SrZrF₆ (space group No. 225) / PBEsol / mean electronic relative permittivity 1.924 / long-wavelength refractive index (mean over directions) 1.387 / birefringence (extraordinary less ordinary index) 0.000
Y₃TaO₇ (space group No. 20) / EV93 / mean electronic relative permittivity 4.359 / long-wavelength refractive index (mean over directions) 2.088
K2AgAuH6 (space group I4/mmm) / PBEsol (remark: doubtful) / mean electronic relative permittivity 8.673 / long-wavelength refractive index (mean over directions) 2.945
Lu₃ScS₄F₄ (space group No. 107) / PBEsol (remark: doubtful) / mean electronic relative permittivity 6.844 / long-wavelength refractive index (mean over directions) 2.616